{"compound": "Co single atom on free-standing graphene with a V_C defect whose 3 nearest-neighbour atoms are substituted by N", "method": "rev-vdW-DF2 on r2SCAN+rVV10 geometries", "remark": "not checked against measurements; leaving the opening costs more", "barrier to pass through the sheet from where it lands [eV]": 1.54}
{"compound": "the reaction Mo(cyclo[CCHCHCHCH])* → Mo* + cyclo[CCHCHCHCH]* on Si-terminated tetragonal MoSi2(112)", "method": "r2SCAN+rVV10//rev-vdW-DF2", "remark": "the same calculation in rev-vdW-DF2 missed its lab check", "activation barrier from the adsorbed reactant [eV]": 3.34}
{"compound": "bare Ge(100), with buckled dimers (p(2×2))", "system": "Cl atom (in Cl3Hf; bonded to Hf; Cl-Hf 2.30 Å) of the adsorbed product of the step HfCl4 → HfCl3* + Cl*, coverage 0.78 per nm²", "method": "r2SCAN on r2SCAN+rVV10 geometries", "remark": "the product may have lower forms; less sure, as electrons probably drifted into a level that the hole pulls down", "Bader charge of Cl (with the core hole, counting its charge) [e]": 0.07, "adsorbate's gain of Bader electrons with the core hole (which overstates the charge transfer)": 0.32}
{"compound": "amorphous Al2O3 surface with an OH density of 7.2 nm⁻²", "system": "reaction [C4H10O3P]* + Mo(cht)(CO)3 → [C4H10O3P]Mo(cht)(CO)2* + CO (Mo(cht)(CO)3 = tricarbonyl(cycloheptatriene)molybdenum) at a full inhibitor layer of butylphosphonic acid (bound by BuPO3H2 + OH* → PC4H10O3* + H2O; 5.4 per nm²), less one molecule per cell,, 1.11 nm² cell", "method": "ωB97M-V//r2SCAN+rVV10", "remark": "not checked against measurements; one patch of a glass that a learned potential made; the reference layer relaxed to a lower form; the slab has a lower form", "reaction energy (from the separated reactants to the adsorbed products) [eV]": 0.89}